compound, symmetry, case, functional, result
AlO6Y3, Cmc2_1, "N-for-O substitution (N_O), 4a position with (x, y, z) = (0, 0.45, 0.71)", r²SCAN with HSE06 band edges, unpaired electrons (charge +2) 1; unpaired electrons (charge +1) 0.00; unpaired electrons (charge 0) 1; unpaired electrons (charge -1) 0.00
ScGeSbO6, P42nm, "F on O's site, site 4c at 0.21 0.21 0.83", r²SCAN with HSE06 band edges, unpaired electrons (charge +1) 0.00; unpaired electrons (charge 0) 1; unpaired electrons (charge -1) 0.00